With r2SCAN meta-GGA, we obtain for CaBe(PO₄)F (P2₁/c) an average partial charge on calcium by Bader partitioning of 1.69 e, an average partial charge on beryllium by Bader partitioning of 1.77 e, an average partial charge on phosphorus by Bader partitioning of 3.90 e, an average partial charge on oxygen by Bader partitioning of -1.62 e and an average partial charge on fluorine by Bader partitioning of -0.89 e. Calculations on YZr2Co2 (I4/mmm) with r2SCAN meta-GGA yield an average partial charge on yttrium by Bader partitioning of 1.56 e, an average partial charge on zirconium by Bader partitioning of 1.00 e and an average partial charge on cobalt by Bader partitioning of -1.78 e.